Ti6CSi2 [P-62m, No. 189] by PBE → lattice constant a 6.728 Å, lattice constant c 3.265 Å, density 4.609 g/cm³, mean distance to the nearest neighbour 2.474 Å, mean distance from C to its 6 nearest neighbours 2.280 Å
SnSi2O6 [C2, No. 5] by MACE-MPA-0 (machine-learned potential) → volume 14.9 Å³/atom
ilmenite-type lithium tantalate by PBE → calculated band gap 4.49 eV; vs experiment: LiTaO3 (R3c): band gap = 4.8 eV
Fe3Ni3Au2 [P2/m] by PET-OMat-S (machine-learned potential) → shear modulus (Hill average) 50.64 GPa, Young's modulus (Hill average) 137.5 GPa, highest zone-centre vibration of the computed cell 264.2 cm⁻¹
YRu3B2 [P6/mmm, No. 191], C dopant on a B site (C_B), 25% C substitution by r2SCAN → density of states within about 0.4 eV of the Fermi level 0.576 states/eV per atom
Ta2NbP3, (10-10) surface slab, ~10 Å thick ({11-20} of the parent hexagonal lattice), outermost Ta replaced by Mo by PBEsol → density of states within about 0.2 eV of the Fermi level 0.590 states/eV per atom
Al2B3As5 [Cm, No. 8] by PBEsol (remark: doubtful) → mean electron mass 0.33 m_e
IrRhPd2(010) [C2/m, No. 12], thickness t = 6.8 Å by PBEsol → mean distance to the nearest neighbour 2.601 Å, distance between the film's outermost nuclei 5.487 Å, shortest distance between two atoms 2.505 Å